When Ti_i migration in MoSi2 (space group I4/mmm, #139) is calculated with PBEsol on r2SCAN geometries (remark: not checked against measurements; may not be converged with the cell's size), the E_sol of Ti at the highest saddle point (μ_Ti = E_bulk) is 6.87 eV.

We ran r2SCAN meta-GGA on Ta_i migration in WSi2 (space group I4/mmm, #139) (remark: not checked against measurements; may not be converged with the cell's size) and found that its E_sol of Ta at the highest saddle point (μ_Ta = E_bulk) is 10.05 eV.